A 2D sheet of indium monoselenide (InSe) (+2.4% biaxial strain in its plane) was studied in rSCAN, where its conduction-band effective mass equals 0.18 m₀. hcp Mg (P63/mmc) (-3.6% biaxial strain in the (11-20) plane, other dimensions held) was studied in PBEsol, where its mean distance to the closest neighbouring atom equals 3.068 Å, its min. Mg–1NN distance equals 3.068 Å and its largest Mg–ligand distance in the first coordination shell equals 3.169 Å. Within PET-OMat-S (machine-learned potential), GeHf5N8 (I-4, No. 82) (+2% biaxial strain in the (001) plane) is found to have an elastic strain energy of 8.251 meV per atom and a mean biaxial stress (tension positive) of 4.947 GPa. Within WC, a 2D sheet of tin monoxide (SnO) (+4% uniaxial strain in its plane, at right angles to a shortest lattice vector, other dimensions held) is found to have a conduction-band effective mass of 0.45 m₀. HfNbNO3 (P2_1, No. 4) was studied in PBEsol (remark: doubtful), where its mean distance between the hafnium site and the 7 closest atoms equals 2.142 Å. Within LDA, TiNbAl4 (Amm2, No. 38) is found to have a DOS near EF (about ±0.2 eV) of 0.407 states/eV per atom. Within PET-OMat-S (machine-learned potential), TaCo (Pm-3m, No. 221) (remark: not the ground state) is found to have an average volume per atom of 15 Å³/atom. Within PBE, NbWSi4 (C2/m, No. 12) is found to have an average volume per atom of 14 Å³/atom.